DFT results

Ag2Cr2TiSe6 in P-31m
functional: MACE-MPA-0 (machine-learned potential)
Voigt–Reuss–Hill shear modulus: 9.70 GPa
aggregate Young's modulus Y (VRH): 27.52 GPa
second-order elastic constant C11: 87.58 GPa
second-order elastic constant C12: 40.49 GPa
second-order elastic constant C13: 46.38 GPa
second-order elastic constant C33: 69.08 GPa

Mo4V5 in No. 164, using the Nb5Mo4 cell parameters
functional: HISS
computed band gap E_g: 0.00 eV